DFT results

r²SCAN gives MgSn2Bi2 (Cmc21) (remark: doubtful: it relaxed to a cell whose proportions differ from the given one's by over 8%) an E_form of 0.05 eV atom⁻¹.
PBEsol gives Rb2Sb2SSe3 (P1) an E_form of -0.68 eV atom⁻¹.
PBEsol gives CaCdPH (P63mc) an E_form of -0.60 eV atom⁻¹.
HSE06 gives SrCuPtGe2 (I-4m2) an E_form of -0.60 eV atom⁻¹.
PET-MAD-S 1.6 (machine-learned potential) gives Sr4CaS5 (I4/mmm) an E_form of -2.49 eV atom⁻¹.
HSE06 predicts that Ti2AuAg3 (P4mm) (remark: doubtful: it includes the strain energy of another functional's geometry) has an E_form of -0.07 eV atom⁻¹.
HSE06 predicts that Zr5V (C2/m) has an E_form of 0.16 eV atom⁻¹.
PBEsol predicts that Mg4Se3Te (Cm) has an E_form of -1.11 eV atom⁻¹.